First-principles data

C₄H₁₄F₂CoN₂O₆ (P2₁/c)
functional: PBEsol+DMFT
largest lasting moment of a d shell in the paramagnet: 2.898 μB
largest instantaneous moment of a d shell: 2.915 μB

FeGeOS (P4/nmm)
functional: PBEsol+DMFT
largest lasting moment of a d shell in the paramagnet: 2.948 μB
largest instantaneous moment of a d shell: 3.089 μB

Sc₂CoIn₈ intermetallic (P4/mmm)
functional: PBEsol+DMFT
largest lasting moment of a d shell in the paramagnet: 0.134 μB
largest instantaneous moment of a d shell: 1.372 μB
mass enhancement of the quasiparticles: 1.108

barium niobium arsenide BaNbAs₂ (R-3m)
functional: PBEsol+DMFT
largest lasting moment of a d shell in the paramagnet: 0.284 μB
largest instantaneous moment of a d shell: 1.756 μB
mass enhancement of the quasiparticles: 1.186

Mn₃Pt₇ intermetallic (C2/m), [010] axis strained uniaxially by -2%
functional: PBEsol+DMFT
largest lasting moment of a d shell in the paramagnet: 3.940 μB
largest instantaneous moment of a d shell: 4.043 μB

Ca2VInAl2S8 (P-42m)
functional: PBEsol+DMFT
largest lasting moment of a d shell in the paramagnet: 2.042 μB
largest instantaneous moment of a d shell: 2.311 μB

Mo₁₅Ru intermetallic (Pm-3m)
functional: PBEsol+DMFT
largest lasting moment of a d shell in the paramagnet: 0.173 μB
largest instantaneous moment of a d shell: 1.759 μB
mass enhancement of the quasiparticles: 1.128

CaNb2In4 (I4/mmm)
functional: PBEsol+DMFT
largest lasting moment of a d shell in the paramagnet: 0.290 μB
largest instantaneous moment of a d shell: 1.808 μB
mass enhancement of the quasiparticles: 1.222

iron cobalt silicide Fe₄CoSi₂ (R-3m), at the lattice parameters of Fe₄CoGe₂
functional: PBEsol+DMFT
largest lasting moment of a d shell in the paramagnet: 2.064 μB
largest instantaneous moment of a d shell: 2.444 μB

MnCoB2 (Pmc21), at 4 GPa
functional: PBEsol+DMFT
largest lasting moment of a d shell in the paramagnet: 0.875 μB
largest instantaneous moment of a d shell: 2.068 μB
mass enhancement of the quasiparticles: 1.797

niobium molybdenum oxide NbMoO₅ (Pmma), at the lattice parameters of IrMoO₅
functional: PBEsol+DMFT
largest lasting moment of a d shell in the paramagnet: 0.208 μB
largest instantaneous moment of a d shell: 1.594 μB
mass enhancement of the quasiparticles: 1.171

Fe2PtMnNi4 (P4/mmm)
functional: PBEsol+DMFT
largest lasting moment of a d shell in the paramagnet: 3.104 μB
largest instantaneous moment of a d shell: 3.384 μB